Calculated properties

Formula; Space group; System; Functional; Remark; Result
Ir2La2P3Pt2; I-4m2, No. 119; neutral platinum vacancy defect, 36-atom supercell; r2SCAN meta-GGA; -; density of electronic states g(E) within roughly 0.4 eV on either side of the Fermi level 0.355 states/eV per atom
Co3SiU2; P6_3/mmc, No. 194; (10-10)-oriented surface, 13.1 Å thick film; rVV10; doubtful: it includes the strain energy of another functional's geometry; surface energy per unit area 2.3 J/m2
Lu2O4Zn; C2/m, No. 12; -; HISS; -; "calculated maximum bandgap in the neighbourhood of the Fermi energy 5.235 eV; calculated HOMO-LUMO energy gap ΔEHL 5.235 eV"
LaPbPd; P-62m, No. 189; (10-10)-oriented surface, 6.7 Å thick film; r2SCAN meta-GGA; -; density of electronic states g(E) within roughly 0.2 eV on either side of the Fermi level 0.749 states/eV per atom